rev-vdW-DF2//r2SCAN+rVV10 run on H-capped Si(100)-(2×1) dimer surface, one H per dimer atom, after F substitution of 6.8 H per square nanometre, removal of one surface atom as SiF4(g), surface unit cell of 1.18 nm² (remark: not checked against measurements; an upper bound) finished: removal energy of the most easily removed site found, with surface species providing any ligands = 3.76 eV